Computed values

| formula | space group | system | theory | remark | result |
|---|---|---|---|---|---|
| conversion of Ir(acac)(CO)2 to IrH(acac)(PH2)(CO)2 by vapor-phase oxidative addition of PH3 | - | acac: acetylacetonate | ωB97X-D3(BJ) | - | Δ‡S at 298 K and 1 bar (singlet PES, referenced to separated reactants) -142.1 J/(mol K); ZPE correction to the singlet barrier height measured from the isolated reactants -0.2 kJ/mol |
| tetragonal GeO2 | - | Ag_Ge center, charge -1, spin 1, about D2h symmetry, nucleus: O with 2 Ge at 1.82 Å and 1 Ag at 2.04 Å, 2.04 Å from the atom with the most spin, mean of 2 alike | r²SCAN on HSE06 geometries | - | ¹⁷O NQCC 8.06 MHz; N↑ − N↓ in the atom's Voronoi cell 0.135 electrons |
| (Ga, P)-codoped t-Hf0.5Zr0.5O2 (P42/nmc) with dopants on 3.12% and 3.12% of cation sites, respectively | - | stress-free, one quasi-random Hf15Zr15GaPO64 cell | r²SCAN+rVV10 | not checked against measurements | shortest lattice parameter of the pseudocubic cell 5.056 Å; middle pseudocubic lattice parameter 5.062 Å; largest pseudocubic lattice parameter 5.190 Å |
| clean Ru(0001) | - | band of the symmetric C-H stretch of CH3 bonded to In (2 modes per cell) at the reacting site after the step InMe3 → InMe2* + Me*, 1.0 nm² cell | rev-vdW-DF2 | such values missed their lab check in r2SCAN+rVV10; the product may have lower forms | intensity-weighted mean harmonic frequency 2938 1/cm |
| SiO2 on the polar faces of 4H-SiC | - | Si atom (bonded to 3 C at 1.75 to 1.80 Å; 3.6 Å from the defect's centre; 1.2 Å into the 4H-SiC from the interface at the Si face (0001) of 4H-SiC) at a C dangling bond (backed by three Si, a C adatom over a second-layer C) with N in place of the C (charge 0; 0.3 Å into the amorphous SiO2 from the interface at the Si face (0001) of 4H-SiC) in a stack | HSE06 ΔSCF | atoms' shifts narrowly missed their lab check; one small model of the interface; atoms move off their sites; the frozen core made Si's shifts 12% too large in test molecules | Si 2p XPS chemical shift from the mean binding energy in the defect-free 4H-SiC interior 0.58 eV |
| amorphous Ga2O3 | - | O atom (bonded to 3 Ga; to 2 Ga without the defect; 3.34 Å from the defect) at an O vacancy (charge +2; the missing O was bonded to 3 Ga; nearest metals Ga at 2.0 Å, Ga at 2.2 Å, Ga at 2.6 Å, Ga at 3.1 Å and Ga at 3.4 Å) | r2SCAN meta-GGA | not checked against measurements; a learned potential made the glass; without the cell's charged background, about 0.2 eV higher per unit of positive charge; with the core hole its sign may differ | O 1s XPS binding energy shift (initial-state approximation) referenced to the mean of all O sites in the defect-free film -0.10 eV; initial-state O 1s core-level binding energy shift relative to the same atom in the defect-free structure 0.65 eV |
| bare TiN(100) | - | C atom (bonded to H and 2 C, and to Ti of the surface) of intact adsorbed MgCp2, coverage 0.86 per nm² | RPBE ΔSCF on r²SCAN+rVV10 geometries | not checked against measurements; partly dissociated, with a bond stretched by over 18% | core-level C 1s binding-energy shift (relative to C bonded to H, 2 C and Mg in gaseous MgCp2, after adding the adsorbate-free surface's work function) -2.51 eV |
| clean GaSb(110) | - | reaction SiH4(g) → SiH3* + H* (dissociative adsorption; SiH3 goes to the Ga atom and H to the Sb atom) at two bonded surface atoms (bare Ga and bare Sb), 1.58 nm² cell | rev-vdW-DF2//r²SCAN+rVV10 | not checked against measurements | adsorption energy prior to reaction, negative for binding -0.27 eV; E(product) − E(separated reactants) 0.27 eV; energy of the product at the best site found, relative to the separated reactants -0.32 eV |
| InP | F-43m | In PKA, bonded to 4 P, 144-atom cell at 0 K, kicked along [0.34 0.92 -1], 49° from pointing at a bonded neighbour, on a line that passes 1.0 Å from the In atom 4.0 Å ahead, one trajectory after a recoil of 14.3 eV | r2SCAN meta-GGA | not checked against measurements | excess potential energy ΔE_pot over the pristine lattice at the trajectory's highest-energy snapshot 11.04 eV |
| Q³ α-cristobalite SiO2(101) surface (4.9 SiOH nm⁻²) | - | band of the Hf-O stretch of OH bonded to Hf (mixed with the motion of the slab's own bonds; Hf-O stretch of O bonded to Hf and Si; 2 modes per cell) at the reacting site after the step O-Hf(C5H5)2Cl* + H2O → O-Hf(C5H5)2(OH)* + HCl (earlier: HfCp2Cl2 binds at O-H and loses Cl as HCl), 1.6 nm² cell | r²SCAN+rVV10 | the product may have lower forms | d_avg of the bonds involved in the stretching mode 2.007 Å; k∥ (Cartesian, interatomic, along the bond) 14.7 eV/Å² |
| the reactant complex of the gas-phase reaction Mo(N(CH3)2)4 + C6H5OH → Mo(OC6H5)(N(CH3)2)3 + HN(CH3)2 | - | singlet; second reactant: a molecular model of a phenolic hydroxyl; surface modeled: an oxidised carbon mask, or a resist | ωB97X-D3(BJ) | - | d(H–N) for the bond formed by the reaction 1.83 Å; Mayer bond order (MBO) of the H–N bond created during the reaction 0.07 |
| Al(CH3)2 adsorbed on Al/Ni-terminated NiAl(110) precovered with 2.4 dmap per nm² | - | 1.64 nm² cell, dmap: 1-dimethylamino-2-propoxide | rev-vdW-DF2 | this method missed its lab check on clean surfaces; the layer rearranges into a higher form than its reference, and a lower one may exist; the layer has a lower arrangement that the search missed; the clean surface's cell may differ in width | change in adsorbate binding energy from the clean surface (positive = weakened, negative = strengthened) 0.18 eV |
| intermediate in the aqueous cleavage of the Si-O bond of SiF3-OSO2OH (a cluster model of SiO2 in sulfuric acid) by HF | - | 3 further explicit waters, etchant at 1 mol/L, associative path; at this point: adduct | ωB97M-V/SMD//B3LYP-D4 | - | Wiberg bond index (WBI) for the Si-O bond to the departing group 0.47 |
| a-InGaZnO4 cooled at a rate of 270 × 10¹² K/s | - | Zn atom (with a share of the trapped electrons; neighbours O at 1.91 and 1.93 Å; nearest metal In at 2.61 Å; 1.48 Å from the defect) at an O vacancy with one H 3.6 Å away (charge -1; as H on metal; the missing O was bonded to 2 In and 1 Ga; the metals nearest to the vacant site are Zn at 1.5 Å, In at 1.9 Å, Zn at 2.1 Å, Zn at 2.6 Å and Ga at 3.0 Å) | r2SCAN meta-GGA | a learned potential made the glass; metals trap two of the electrons, and in HSE06 such forms are almost never as stable as charge +1; includes a lasting rearrangement of the glass | gain ΔNs in sphere-integrated s-state occupation, referenced to the same atom in the defect-free system 0.12 |
| reaction Al(CH3CH(CH2)CH3)Cl* → Al(CH3CH(CH2)CH3)* + Cl* on Al/Cu-terminated θ-CuAl2(101) | - | - | rev-vdW-DF2 | - | r(Al···Cl) of the scissile bond in the transition structure 3.25 Å; modulus of the imaginary harmonic frequency of the transition structure on a rigid slab 56 1/cm; q_Bader(ads) at the TS -0.13 e; ZPE correction to the forward barrier -0.01 eV |
| centrosymmetric orthorhombic (Pbcn) HfO2 with Sr dopants on 3.12% and Ta dopants on 6.25% of the metal sites | - | stress-free, one quasi-random Hf29Ta2SrO64 cell | HSE06 on r²SCAN+rVV10 geometries | not checked against measurements | HOMO energy relative to the polar Pca2_1 phase, anion-aligned -0.28 eV; CBO with respect to the polar Pca21 phase, aligned at the anions 0.25 eV |
| HfZrO4 | Pc | Si on Hf's site next to a vacancy of O, on the O site with 2 Hf + 1 Zr neighbours at a mean 2.11 Å, net spin 0 μB at charge 0 and 1 μB at charge -1, in a metastable form at charge 0 | HISS | such values missed their lab check | vertical photoionization energy for electron emission from charge state -1 2.30 eV |
| zinc-blende SiGe | - | nearest-neighbor O_i–F_i pair, an ordered alloy, charge +1, Cs symmetry, local vibrational mode: the 5th highest of 5, in a phonon gap | r2SCAN meta-GGA | its lab check passed, but had no case like this | isotopic shift in harmonic frequency when the defect's ¹⁶O is replaced by ¹⁸O -4.2 1/cm; ²⁸Si→³⁰Si isotope shift of the harmonic frequency for one Si atom 1.61 Å from the defect's O -2.1 1/cm |
| clean Mo(110) | - | band of the symmetric stretch of H bonded to Mo and Si (mixed with the antisymmetric stretch of H bonded to Mo and Si; one mode per cell) at the reacting site after the step SiH3* → SiH2* + H* (earlier: SiH4 dissociates at its bond to H), 1.1 nm² cell | DFT (PBEsol) | such values missed their lab check in r2SCAN+rVV10; the product may have lower forms | harmonic frequency 1560 1/cm |
| wurtzite GaN | P63mc | B on Ga's site next to Mn on Ga's site, charge +1, C1 symmetry, atom: the defect's B, with 4 N as neighbours | r2SCAN meta-GGA | - | Einstein wavenumber ν̃_E in the stiffest direction with the remaining atoms held fixed 640 1/cm; Einstein wavenumber along the intermediate principal axis (all other atoms fixed) 624 1/cm; ν̃_E (softest axis, all other atoms fixed) 610 1/cm |
| WSSe bilayer sliding from AbA BcB to AbA CaC stacking, lower layer Se-W-S and upper layer S-W-Se from the bottom | - | at +4% biaxial strain, sites lettered from the bottom, anions in capitals | r²SCAN+rVV10 | not checked against measurements | shear DW energy (FK model) 0.893 eV/nm; formation energy of a tensile domain wall within the FK model 1.427 eV/nm; Frenkel–Kontorova width of a tensile-type domain wall 6.02 nm |
| SiO2/Si0.5Ge0.5(001) strained to Si | - | Si dangling bond (backed by two Si and one Ge, a model of the Pb1 centre) near the interface, 1.0 Å into the Si0.5Ge0.5 from interface 1, total charge 0, reaction: Si• + H2O → Si-OH + H | LC-ωPBE | one path at one site in one model; the bonds that change differ from those named; the released atom ends up bonded, not free; an end point may not be fully relaxed; not checked against measurements | forward activation energy 1.83 eV |
| polar orthorhombic (Pca21) HfO2 with Sr on 6.25% of the cation sites and Nb on 12.5% of the cation sites | - | stress-free, one quasi-random Hf26Nb4Sr2O64 cell | DFT (PBEsol) | not checked against measurements | lattice constant a 5.244 Å; b-axis lattice constant 5.032 Å; cell parameter c 5.086 Å |
| clean Ta(110) | - | surface Ta atom (bonded to H and 10 Ta, and to Si of the adsorbate; 0.1 Å above the adsorbate-free surface's top heavy atom; Ta-Ta 2.75 to 3.60 Å, Ta-adsorbate Si 2.50 Å) beside reacted SiH3(NiPr2) (split into C6H14NSi (on Ta) and 3 × H (on Ta)), coverage 0.81 per nm² | r²SCAN on r²SCAN+rVV10 geometries | other products may be lower | ground-state QTAIM charge of Ta 0.31 e; Bader charge on core-ionised Ta, counting the hole's positive charge -0.47 e |